The (13-1) surface of Ag2MnCr2Se6 [C2/m] (ending in AgSe3 over MnCr2) was studied in r2SCAN meta-GGA, where its specific surface energy equals 0.28 J m-2.

Within r2SCAN meta-GGA, the (10-11) surface of MgIr3Si7 [R-3c] (ending in half a plane of IrSi over Si, Si, IrSi and Mg) is found to have a specific surface energy of 1.78 J m-2.

Within r2SCAN meta-GGA, the (112) facet of tetragonal Zn2InGa2 [I4/mmm, No. 139] (terminated by Zn over InGa2) is found to have a specific surface energy of 0.59 J m-2.

The (010) facet of monoclinic Li2Nb4O11 [C2/m, No. 12] (terminated by Li2Nb4O11 over Li2Nb4O11) was studied in r2SCAN+rVV10, where its specific surface energy equals 0.75 J m-2.